formula, case, functional, remark, overall reaction energy per removed atom [eV]
amorphous Al2O3 with 7.2 F/nm², "reaction Al* + 3 F* + 3 Zn(C2H5)2(g) → Al vacancy + Al(C2H5)3(g) + 3 ZnF(C2H5)(g) at a top Al atom (originally bonded to 2 O and 2 F), simulation cell with a 1.11 nm² cross-section parallel to the surface", ωB97M-V//r2SCAN+rVV10, "r2SCAN+rVV10 missed its lab check on which materials etch; one patch of a glass that a learned potential made; the surface is metastable, as it has a lower form", 5.45